Computed values

amorphous Si3N4 with 4.3 NH2 and 4.3 NH per nm² versus amorphous SiO2 with 4.1 OH per nm², initial uptake of dichlorobis(cyclopentadienyl)hafnium with no inhibitor, precursor at 10 Pa by transition-state theory on HSE06-D3(BJ)//r²SCAN+rVV10 (no better than guessing on published processes) (remark: r2SCAN+rVV10 missed its lab check on sticking probabilities; first steps on ideal surfaces, not a film's selectivity; one patch of a glass that a learned potential made; the limits are for a further step that takes 1 s or no time; the reference surface relaxed to a lower form; the slab has a lower form; this approach missed its lab check on selectivity; uptake on SiO2 may be too low) -> lower-bound log₁₀ uptake-rate ratio, Si₃N₄/SiO₂, at 150 °C -6.1, upper bound on log10(r_Si₃N₄/r_SiO₂) at 150 °C -4.3